First-principles data

LDA gives Al₂GaInSc₂N₆ (C2) an average electron effective mass of 0.71 m₀.